Calculated properties

r2SCAN predicts that an O atom (neighbours In at 2.11 Å (which has 5 O), In at 2.11 Å (4 O), In at 2.13 Å (6 O), Zn at 2.23 Å (3 O); 2.64 Å from the defect) at an O vacancy with one H 2.9 Å away (charge 0; as H on metal; the missing O was bonded to 3 In and 1 Zn; the metals nearest to the vacant site are In at 2.1 Å, In at 2.2 Å, Zn at 2.3 Å, In at 2.3 Å and In at 3.6 Å) in non-crystalline In–Ga–Zn oxide with [In]:[Ga]:[Zn] = 4:1:1 (remark: a learned potential made the glass; it may ionize in a larger cell; this form is never the stable one in HSE06) has a s-like net spin within the atom's PAW radius of 0.009 electrons and a p-electron spin moment of the atom within its PAW sphere of 0.036 electrons.

PBE0-D3(BJ)/SMD//B3LYP-D4 predicts that the aqueous cleavage of the Si-O bond of Si(OH)3-OGe(OH)3 (a cluster model of SiGe's oxide) by H3PO4 with H3O⁺ (3 further explicit waters, etchant at 1 mol/L, its parts already together, associative path) (remark: this method missed its lab check; the change with temperature is unreliable) has a log10 k (Eyring, per bond, k in s⁻¹, 80 °C, 1 M preassociated etchant) of 2.6 and a log10 k (Eyring, per bond, k in s⁻¹, 160 °C, 1 M preassociated etchant) of 2.3.

HSE06 gives the Mg_Zn–Ag_Zn complex in zinc monoxide (charge +1, spin 1, about C1 symmetry, nucleus: Mg with 4 O at 1.93 to 1.96 Å, part of the defect, 3.35 Å from the atom with the most spin) (remark: the isotropic part lacks core polarization) a ²⁵Mg principal hyperfine coupling constant of smallest magnitude of 0.23 MHz, a ²⁵Mg principal hyperfine coupling constant of intermediate magnitude of 0.48 MHz and a principal value of A(²⁵Mg) with the greatest magnitude of 0.49 MHz.

r²SCAN molecular dynamics gives one impact of a neutral 50 eV Ar atom on Si(111) fully capped with H on top Si sites, 5.2 nm⁻² of which have been exchanged for Cl (incident along the normal, on a line that passes 1.16 Å from Cl 2.0 Å above the top and 1.16 Å from Si 0.1 Å below the top, slab at 0 K) (remark: the slab is thin for this impact; one trajectory, not a mean) a kinetic energy of all atoms neither sputtered nor reflected at the end of the run (552 fs) of 9.66 eV, a potential-energy increase ΔE_p in the final frame, at 552 fs of 25.72 eV and a heat carried away to the surrounding material via damping during the entire 552 fs simulation of 12.23 eV.